Computed values

Within r²SCAN, BeLiVO4 (I-4) (+2.25% biaxial strain in the (100) plane, other dimensions held) is found to have a total (electronic + ionic) dielectric constant of 7.8. tetragonal zircon BiVO4 (I41/amd) (-1.6% biaxial strain in the (001) plane) was studied in r²SCAN, where its total (electronic + ionic) dielectric constant equals 38.6. When unstrained BiVO4 (C2/c) is measured, the static permittivity is 68 (ceramic, microwave frequency). Bi1 F6 K2 Rb1 (R3, #146) (+3% biaxial strain in the (11-20) plane) was studied in r²SCAN, where its total (electronic + ionic) dielectric constant equals 6.1. Within PBEsol, Cs$_{2}$TeO$_{3}$ (caesium tellurite) (P321, #150) is found to have a total (electronic + ionic) dielectric constant of 9.4. Within r2SCAN+D3(BJ), B1 Cd1 Cl2 Cs1 O3 Zn1 (R3, #146) is found to have a total (electronic + ionic) dielectric constant of 5.0. Within r²SCAN, B1 Ca1 O3 (P1, #1) is found to have a total (electronic + ionic) dielectric constant of 7.3. Within PBEsol, Ag2 Al1 Ga1 S4 (I$\bar{4}$, #82) is found to have a total (electronic + ionic) dielectric constant of 9.2. Within r²SCAN, Cl2 I2 Li3 Na1 (C2, #5) is found to have a total (electronic + ionic) dielectric constant of 5.0. Ir1 Rb1 Se2 (R$\bar{3}$m, #166) was studied in PBEsol (remark: doubtful), where its total (electronic + ionic) dielectric constant equals 12.9. AcScTeO6 (P312) was studied in PBEsol, where its total (electronic + ionic) dielectric constant equals 14.3. Hf3 O8 Sr2 (C2/m, #12) (at 1.5 GPa) was studied in PBEsol, where its total (electronic + ionic) dielectric constant equals 14.6. Within r²SCAN, Nb$_{2}$O$_{5}$ (niobia) (C2/m, #12) (+0.8% uniaxial strain along [100]) is found to have a total (electronic + ionic) dielectric constant of 38.8. In the lab, unstrained Nb2O5 (amorphous) shows a static permittivity of 41.4 (ac value). At2 Cs1 Fr1 (P4/mmm, #123) (-0.8% biaxial strain in the (001) plane) was studied in r²SCAN, where its total (electronic + ionic) dielectric constant equals 7.3. La1 O6 Sc3 (R3, #146) was studied in r²SCAN, where its total (electronic + ionic) dielectric constant equals 22.5. Ag2 Al2 S1 Se2 Te1 (C2, #5) (-0.5% biaxial strain in the (001) plane) was studied in PBEsol (remark: doubtful), where its total (electronic + ionic) dielectric constant equals 9.8. Within PBEsol, KScSeTe (R3m) is found to have a total (electronic + ionic) dielectric constant of 16.3. AuVO3 (Cm) was studied in PBEsol, where its total (electronic + ionic) dielectric constant equals 11.0. Within r²SCAN, As1 F5 O1 Rb2 (I4mm, #107) (-1% biaxial strain in the (110) plane) is found to have a total (electronic + ionic) dielectric constant of 4.8. Within r²SCAN, Ca4 S3 Se2 Sr2 Te1 (C2, #5) is found to have a total (electronic + ionic) dielectric constant of 12.3. Within PBEsol, Ag1 Al1 S3 Sn1 Te1 (P1, #1) (remark: doubtful) is found to have a total (electronic + ionic) dielectric constant of 11.6. Bi1 K1 Se2 (R3m, #160) (at 4.5 GPa) was studied in PBEsol, where its total (electronic + ionic) dielectric constant equals 24.1. Sc$_{2}$Si$_{2}$O$_{7}$ (scandium pyrosilicate) (P2$_{1}$/c, #14) was studied in r²SCAN, where its total (electronic + ionic) dielectric constant equals 10.4. Li2CdSnS4 (I-42m) (+1.5% biaxial strain in the (001) plane) was studied in r²SCAN, where its total (electronic + ionic) dielectric constant equals 7.9. C2 Si1 Ti1 (P3m1, #156) was studied in PBEsol (remark: doubtful), where its total (electronic + ionic) dielectric constant equals 23.3. Ca1 Cd1 H1 N1 (P6$_{3}$mc, #186) was studied in PBEsol, where its total (electronic + ionic) dielectric constant equals 12.2. Within PBEsol, NaLiTe (Pnma) is found to have a total (electronic + ionic) dielectric constant of 10.8. Within PBEsol, Y4SiGe3O14 (Pm) is found to have a total (electronic + ionic) dielectric constant of 10.5. Within r2SCAN+D3(BJ), pyrite-type SiN$_{2}$ (+1.5% uniaxial strain along [110], other dimensions held) is found to have a total (electronic + ionic) dielectric constant of 10.8. Within PBEsol, Cs2 F6 Rb1 Sb1 (R3, #146) is found to have a total (electronic + ionic) dielectric constant of 8.9. Al1 As2 Ga3 P2 (Pmm2, #25) (at 0.5 GPa) was studied in PBEsol (remark: doubtful), where its total (electronic + ionic) dielectric constant equals 13.1. As1 Cd1 Ge2 Mg1 P3 (P1, #1) (+4.5% uniaxial strain along [010], other dimensions held) was studied in PBEsol (remark: doubtful), where its total (electronic + ionic) dielectric constant equals 15.2. Ge2 N2 O1 (Cmc2$_{1}$, #36) was studied in r²SCAN, where its total (electronic + ionic) dielectric constant equals 7.1.